Within phonons alone in r2SCAN, at 300 K, Au2SnSb [P4/mmm] is found to have a mean free path of electrons at 300 K in r2SCAN of 7.2 nm.
Within phonons alone in r2SCAN, at 300 K, C3 Sn1 Ti4 [No. 194] is found to have a mean free path of electrons at 300 K in r2SCAN of 9.9 nm.